According to r2SCAN+rVV10, C15H9Cl2NO3 (P-1) has an energy separation ΔE to the next valence band of 0.08 eV.

At the DFT-r2SCAN level, aluminum vanadate (Cmcm) shows an energy separation ΔE to the next valence band of 0.38 eV.

At the DFT-r2SCAN level, Na2GeIr2S6 (C2/m) shows an energy separation ΔE to the next valence band of 0.00 eV.

According to r2SCAN+rVV10, BaAu2Te2 (Pnma) has an energy separation ΔE to the next valence band of 0.02 eV.

At the DFT-r2SCAN level, Sc2NiPdSb2 (Pm) shows an energy separation ΔE to the next valence band of 0.00 eV.

According to r2SCAN+rVV10, TlSbCl6 (C2/c) has an energy separation ΔE to the next valence band of 0.00 eV.

According to r2SCAN+rVV10, RbLiSr2Br6 (R3) has an energy separation ΔE to the next valence band of 0.00 eV.

According to DFT-r2SCAN, Cs5IO6 (C2/m) has an energy separation ΔE to the next valence band of 0.01 eV.

According to r2SCAN+rVV10, K2Mg2BiSb (P4mm) has an energy separation ΔE to the next valence band of 0.00 eV.

According to r2SCAN+rVV10, BaTeSe2 (P2/m) has an energy separation ΔE to the next valence band of 0.76 eV.

At the r2SCAN+rVV10 level, RaSe3 (P-421m) shows an energy separation ΔE to the next valence band of 0.00 eV.

According to r2SCAN+rVV10, KHg2AlSe4 (I222) has an energy separation ΔE to the next valence band of 0.23 eV.

According to DFT-r2SCAN, Cu6Hg3As4S12 (R3) has an energy separation ΔE to the next valence band of 0.00 eV.

At the DFT-r2SCAN level, Ag2ZrS3 (C2/m) shows an energy separation ΔE to the next valence band of 0.01 eV.

At the r2SCAN+rVV10 level, Cs2LiScSb2 (Ibam) shows an energy separation ΔE to the next valence band of 0.62 eV.

At the DFT-r2SCAN level, Cd2(PO4)(OH) (P-1) shows an energy separation ΔE to the next valence band of 0.12 eV.

According to DFT-r2SCAN, NaBi2RhO6 (R3) has an energy separation ΔE to the next valence band of 0.35 eV.

At the DFT-r2SCAN level, Ba6Nd2Ti4O17 (P63/mmc) shows an energy separation ΔE to the next valence band of 0.00 eV.

According to DFT-r2SCAN, pyrochlore lutetium pyrogermanate has an energy separation ΔE to the next valence band of 0.00 eV.

At the r2SCAN+rVV10 level, TbHoO2Br2 (P4mm) shows an energy separation ΔE to the next valence band of 0.04 eV.

At the r2SCAN+rVV10 level, Na2Tl2P2S6 (C2/m) shows an energy separation ΔE to the next valence band of 0.15 eV.

According to r2SCAN+rVV10, AgGaSnS4 (I-4) has an energy separation ΔE to the next valence band of 0.00 eV.

According to DFT-r2SCAN, BeB2C2 (Pmmn) has an energy separation ΔE to the next valence band of 0.00 eV.

According to r2SCAN+rVV10, CsCaAsS4 (P21/m) has an energy separation ΔE to the next valence band of 0.02 eV.